Computed values

| compound | space group | case | theory | remark | surface energy per unit area [J/m^2] |
|---|---|---|---|---|---|
| SnNb<sub>4</sub>C<sub>2</sub>S | P-6m2, no. 187 | (11-20) surface plane, t<sub>film</sub> = 8.1 Å | r2SCAN+SOC | doubtful: it includes the strain energy of another functional's geometry | 2.11 |
| CaRh2Ge2 | I4/mmm | (100) surface, 8.2 Å film | DFT (PBEsol) | - | 1.59 |
| TiNb2Mo | F-43m | (110) surface, 4.5 Å film | BLYP | doubtful: it includes the strain energy of another functional's geometry | 1.56 |
| HfCu<sub>2</sub>S<sub>3</sub> | P2<sub>1</sub>/m, no. 11 | (010) surface plane, t<sub>film</sub> = 5.5 Å | optB88-vdW | doubtful: it includes the strain energy of another functional's geometry | 0.84 |
| Pb5S3SeTe | Imm2 | (100) surface, 8.5 Å film | r2SCAN meta-GGA | - | 0.25 |
| RuLaAsO | P4/nmm, no. 129 | (100) surface plane, t<sub>film</sub> = 8.2 Å | DFT (PBEsol) | - | 1.51 |
| SrPd2GaSi | P4/nmm | (100) surface, 8.6 Å film | HSE06 hybrid DFT | doubtful: it includes the strain energy of another functional's geometry | 0.94 |
| CuAgO<sub>2</sub> | P2<sub>1</sub>/c, no. 14 | (001) surface plane, t<sub>film</sub> = 9.6 Å | HISS+SOC | doubtful: it includes the strain energy of another functional's geometry | 1.67 |
| RuTa<sub>2</sub> | P4/mmm, no. 123 | (110) surface plane, t<sub>film</sub> = 9.0 Å | HISS+SOC | doubtful: it includes the strain energy of another functional's geometry | 2.89 |
| TaHf<sub>2</sub>C<sub>2</sub>N | P3m1, no. 156 | (11-20) surface plane, t<sub>film</sub> = 4.8 Å | HSE06 hybrid DFT | doubtful: it includes the strain energy of another functional's geometry | 3.59 |
| ScInAl | P-6m2 | (11-20) surface, 13.9 Å film | PET-OMat-S (machine-learned potential) | - | 0.80 |
| PdRuAs | F-43m, no. 216 | (110) surface plane, t<sub>film</sub> = 8.1 Å | HSE06 hybrid DFT | doubtful: it includes the strain energy of another functional's geometry | 1.46 |
| ZnCo<sub>2</sub>Y | R3m, no. 160 | (11-20) surface plane, t<sub>film</sub> = 4.0 Å | PBEsol+SOC | - | 1.71 |
| Ge3SSeTe (0 1 0) surface | Cm, no. 8 | 5.9-Å-thick slab | DFT (PBEsol) | - | 0.43 |
| In<sub>5</sub>Au<sub>3</sub>Sb | Imm2, no. 44 | (010) surface plane, t<sub>film</sub> = 13.9 Å | PET-OMAD-S (machine-learned potential) | - | 0.66 |
| Mg<sub>2</sub>BaS<sub>3</sub> | Immm, no. 71 | (010) surface plane, t<sub>film</sub> = 10.3 Å | HSE06 hybrid DFT | - | 0.42 |
| Rb<sub>2</sub>AsOF<sub>5</sub> | I4mm, no. 107 | (100) surface plane, t<sub>film</sub> = 8.9 Å | N12 | doubtful: it includes the strain energy of another functional's geometry | 0.11 |
| NiCs<sub>2</sub>Cl<sub>5</sub> | I4mm, no. 107 | (100) surface plane, t<sub>film</sub> = 18.0 Å | r2SCAN+rVV10 | doubtful: it includes the strain energy of another functional's geometry | 0.19 |
| WHg2TlF6 | Immm | (010) surface, 7.8 Å film | PET-MAD-S 1.6 (machine-learned potential) | - | 0.08 |
| GaAl3As2Sb2 | P3m1 | (11-20) surface, 4.2 Å film | DFT (PBEsol) | - | 0.50 |
| Y2CoZn | Fm-3m | (110) surface, 9.6 Å film | r2SCAN+rVV10 | doubtful: it includes the strain energy of another functional's geometry | 1.35 |
| RhLiNa<sub>2</sub>H<sub>6</sub> | Fm-3m, no. 225 | (110) surface plane, t<sub>film</sub> = 5.1 Å | LAK | doubtful: it includes the strain energy of another functional's geometry | 0.57 |
| Cs2AgRhF6 | Fm-3m | (110) surface, 12.4 Å film | DFT (PBEsol) | - | 0.38 |
| Al<sub>4</sub>Cu<sub>5</sub>Ni | Cm, no. 8 | (010) surface plane, t<sub>film</sub> = 8.1 Å | HSE06 hybrid DFT | doubtful: it includes the strain energy of another functional's geometry | 1.43 |